DFT-r2SCAN gives orthorhombic TlBa$_{2}$AcO$_{5}$ (Cmc2$_{1}$) an average Bader volume per Tl atom of 21.2 Å3, an average Bader volume per Ba atom of 24.9 Å3, an average Bader volume per Ac atom of 22.5 Å3 and an average Bader volume per O atom of 16.8 Å3.
DFT-r2SCAN predicts that TmCoGe2 (Cmcm) has a 4p orbital population per Ge atom (occupied states) of 2.9 and a centre of gravity of the occupied Ge 4p states with respect to the Fermi energy of -3.68 eV.
DFT-r2SCAN predicts that Ba4In3Ga (Pmm2) has a 4s orbital population per Ga atom (occupied states) of 1.5, a centre of gravity of the occupied Ga 4s states with respect to the Fermi energy of -5.59 eV, a 4p orbital population per Ga atom (occupied states) of 2.7 and a centre of gravity of the occupied Ga 4p states with respect to the Fermi energy of -1.29 eV.
DFT-r2SCAN predicts that monoclinic OsGe$_{2}$ (C2/m) has a D(E$_{F}$) of 0.091 per eV per atom.